First-principles data

| Crystal | Symmetry | Theory | Volume per atom [Å^3/atom] |
|---|---|---|---|
| V₃Ti | P4/nmm | DFT-r2SCAN | 14 |
| MgVB4 | P6/mmm | DFT-r2SCAN | 9 |
| CrBaF₇ | P2₁/c | DFT-r2SCAN | 16 |
| CdHf₂C | Cmcm | DFT-r2SCAN | 17 |